Calculated properties

[r2SCAN + spin-orbit coupling + Boltzmann transport with a constant mean free path] L10 PdZn (P4/mmm), r2SCAN structure (remark: the same calculation in r2SCAN missed its lab check; the mean Hall coefficient's sign depends on the scattering that is assumed; so anisotropic that a polycrystal's value can lie far from the mean): normal Hall coefficient at 295 K (low field along a, negative for n-type conduction) = -0.417 ×10⁻¹⁰ m³/C, low-field ordinary Hall coeff. (295 K, B ∥ c, n-type negative) = 0.712 ×10⁻¹⁰ m³/C, direction-averaged ordinary low-field Hall coefficient R_H at 295 K (negative for electrons) = -0.040 ×10⁻¹⁰ m³/C